Calculated properties

According to r2SCAN on HSE06 geometries, Al on Si's site next to Au on Si's site in diamond cubic Si (space group Fd-3m) (charge +1, spin 1/2, about Cs symmetry, nucleus: Si with 3 Si at 2.34 to 2.36 Å and 1 Al at 2.42 Å, 6.13 Å from the atom with the most spin) (remark: the isotropic part lacks core polarization) has a ²⁹Si a_iso of -19.5 MHz and an axial component b of the ²⁹Si hyperfine tensor (A∥ = a + 2b) of -5.77 MHz.
According to PBEsol on HSE06 geometries, Feᵢ in beta-silicon nitride (charge 0, spin 1, about S6 symmetry, nucleus: Si with 4 N at 1.73 to 1.74 Å, 4.53 Å from the atom with the most spin, mean of 6 alike) (remark: the isotropic part lacks core polarization) has a ²⁹Si a_iso of 0.91 MHz and an axial component b of the ²⁹Si hyperfine tensor (A∥ = a + 2b) of -0.24 MHz.
According to HSE, Nb on Si's site in alpha-quartz SiO2 (space group P3221) (charge -1, spin 1, about C2 symmetry, nucleus: Si with 4 O at 1.58 to 1.63 Å, 3.2 Å from the atom with the most spin, mean of 2 alike) (remark: the isotropic part lacks core polarization) has a ²⁹Si a_iso of -9.00 MHz and an axial component b of the ²⁹Si hyperfine tensor (A∥ = a + 2b) of -0.73 MHz.
At the HSE level, F_C–Oᵢ in 4H-silicon carbide (4H polytype, charge 0, spin 1/2, on the quasi-cubic site of C, about Cs symmetry, nucleus: Si with 4 C at 1.87 to 1.90 Å, 3.06 Å from the atom with the most spin) (remark: probably depends on the cell's size; the isotropic part lacks core polarization) shows a ²⁹Si a_iso of -24.3 MHz and an axial component b of the ²⁹Si hyperfine tensor (A∥ = a + 2b) of -1.90 MHz.
At the r2SCAN on HSE06 geometries level, Si_Ga–Va_Ga in gallium nitride (charge 0, spin 1, about C1 symmetry, nucleus: Si with 4 N at 1.70 to 1.80 Å, part of the defect, 5.15 Å from the atom with the most spin) (remark: the ground state is unsure; the isotropic part lacks core polarization) shows a ²⁹Si a_iso of 0.34 MHz and an axial component b of the ²⁹Si hyperfine tensor (A∥ = a + 2b) of -0.13 MHz.